Computed values

At the DFT-r2SCAN level, Zn6Ag7Pd6Rh (11-1) in Cm, No. 8 shows a surface formation energy of 1.16 J m-2.

According to DFT-r2SCAN, the (11-20) surface of Sc2Fe3Co in R-3m has a surface formation energy of 2.24 J m-2.

According to DFT-r2SCAN, AlGaZn2Li2As4 (001) in I-42m, No. 121 has a surface formation energy of 0.84 J m-2.

At the DFT-r2SCAN level, a (11-20) slab of MoO3 (molybdenum trioxide) in P-62m, No. 189 shows a surface formation energy of 0.50 J m-2.